DFT results

Formula  Space group  Case  Functional  Remark  Result
MgAuIn  -  (110)-cut slab, thickness ≈ 9 Å, Ag substituted for the outermost Au  GGA-PBEsol  -  density of states within about 0.2 eV of the Fermi level 0.416 states/eV per atom
ScCuSnS3  P21/m  Pb substituting for Cu, 1 in 6  HSE  doubtful: a label or description may not fit the structure that was computed  substitution energy 1.78 eV
BaPdAgSn2  Cmme  Fe substituting for Pd, 1 in 6  r²SCAN  -  density of states within about 0.4 eV of the Fermi level 0.491 states/eV per atom; spin polarisation near the Fermi level -2.94 %; net spin moment of the cell 2.828 μB; largest spin moment on one atom 3.020 μB
H2InPO5(001) surface  P-1  d_slab = 13.0 Å  HISS  -  electron affinity 2.89 eV
PdCu3(10-10) surface  P6_3/mmc  d_slab = 9.0 Å  HISS  doubtful: it includes the strain energy of another functional's geometry  surface energy 1.42 J/m2
MgHg2SeTe2  Cm  (010) surface, 4.5 Å film  HISS+SOC  -  electron affinity 3.41 eV
Mg2La8In  C2/m  (001) surface, 22.8 Å film  r²SCAN  -  mean distance to the nearest neighbour 3.365 Å; distance between the film's outermost nuclei 21.38 Å; shortest distance between two atoms 3.244 Å
Hf2Ti3Ge4  P21/c  (010) surface, 6.8 Å film  r²SCAN  -  density of states within about 0.2 eV of the Fermi level 0.836 states/eV per atom
ordered In0.75Ga0.25Sb  C2  -  r²SCAN  -  density of states within about 0.4 eV of the Fermi level 0.400 states/eV per atom
Pt3Cu2In(010) surface  Cmmm  d_slab = 12.1 Å  BEEF-vdW  -  density of states within about 0.2 eV of the Fermi level 0.384 states/eV per atom
SrMg2I6  C2/m  atomically thin sheet, 2L  DFT-LDA  -  ionization energy 6.52 eV
ScCo4Sb2(100) surface  P4_2/mnm  d_slab = 3.6 Å  r²SCAN  -  mean distance to the nearest neighbour 2.389 Å; distance between the film's outermost nuclei 3.079 Å; shortest distance between two atoms 2.207 Å
SnPb5S3TeSe2  Cm  -  r²SCAN  doubtful  hole mass (harmonic mean over directions) 0.174 m_e
Nb4CrSi3  -  (101)-cut slab, thickness ≈ 9 Å, V substituted for the outermost Nb  HSE  -  work function 4.42 eV
V2Sn  I4/mmm  (110) surface, 4.6 Å film  r²SCAN  -  surface energy 1.39 J/m2
YRu2Zn2C  P4/mmm  neutral native Zn interstitial, 24-atom host supercell, chemical potentials taken from the elemental phases  r2SCAN+D3(BJ)-ATM+SOC  -  formation energy 2.53 eV
Y3AuZn2(10-10) surface  P-3m1  d_slab = 13.0 Å  HSE  -  density of states within about 0.2 eV of the Fermi level 0.722 states/eV per atom
manganese hexafluorotitanate (MnTiF6)  R-3  neutral Ti monovacancy, 32-atom host supercell, chemical potentials taken from the elemental phases  GGA-PBEsol  -  formation energy 9.94 eV
SnHgS2  P-1  (100) surface, 3.7 Å film  HISS  doubtful: it includes the strain energy of another functional's geometry  surface energy 0.18 J/m2
MgZn6S7  R3m  As substitutional on S (site 7 of 7), substitution level 1/21  HSE  -  calculated widest gap near the Fermi level 1.431 eV; net spin moment of the cell 1 μB; largest spin moment on one atom 0.350 μB
BaVO3Cl  Pnma  S substitutional on Cl, substitution level 1/8  r2SCAN+rVV10  -  calculated widest gap near the Fermi level 1.162 eV; calculated gap between filled and empty levels 1.162 eV
CaRu4Sn6  I-42m  Al substitutional on Sn (site 1 of 2), substitution level 1/18  r2SCAN+SOC  doubtful: it includes the strain energy of another functional's geometry  substitution energy 0.31 eV
RbInSbH  R3m  -  r²SCAN  -  volume 30.8 Å³/atom
GaAl3P3Sb  P3m1  Sn substitutional on Ga, substitution level 1/4  r²SCAN  -  lattice constant a 4.015 Å; lattice constant c 13.14 Å; mean distance from the doped site to its 4 nearest neighbours 2.575 Å; change in volume per atom 1.861 %